First-principles data

Formula, System, Theory, Remark, Result
hexagonal wurtzite ZnO(0001) slab between the V-terminated (111) surfaces of two VN electrodes shorted together, "single-domain film of 8 cation layers, rocksalt VN strained to the film lattice", RPBE on r²SCAN+rVV10 geometries, "the same calculation in HSE06 missed its lab check; an electrode reconstructed; an interface reacted; carriers spilled into the film in r2SCAN+rVV10, so barriers and fields reflect a pinned band edge, not the interface", φBn at the interface where P points from the electrode into the film -1.04 eV; electron barrier Φe at the interface with positive bound polarization charge 0.01 eV; Schottky barrier for holes ΦBp (P away from the contact) 1.95 eV; Φp (P pointing toward the interface) 0.90 eV
hexagonal GeO₂, "complex formed by an yttrium atom occupying a germanium lattice site and an aluminum atom occupying a germanium lattice site, ground-state structure at each charge state q", HSEsol, the supercell may bias an open shell's anisotropy; not checked against measurements, "dΔE_f/dε for (001) in-plane biaxial strain (positive in tension), q = -1, εF = 0 at the VBM -97 meV/%; strain derivative of the defect formation energy for uniaxial stress along [100] (tensile strain positive), charge state -1, EF at the VBM, minimum over defect orientations -63 meV/%; upper limit over orientations of the formation energy vs. tensile strain slope, uniaxial stress along [100], charge -1, Fermi energy at the valence band edge -4 meV/%"
AlAs (F-43m) with S on 6.25% of the As sites (1.4×10²¹ cm⁻³), "periodic array of neutral dopants, at the undoped r2SCAN lattice, no spin-orbit coupling", HSE06 on r²SCAN geometries, not checked against measurements, "EF − EC (rigid-band approximation, undoped host at the same electron concentration) 0.499 eV; Fermi-level density of states N(EF) for the same number of electrons in rigid host bands 5e+21 per eV per cm³"
gaseous Cr(CO)5(NCMe), name: (acetonitrile)pentacarbonylchromium, ωB97M-V without VV10//ωB97X-D3(BJ), not checked against measurements, isotropic static electronic polarizability 21.7 Å3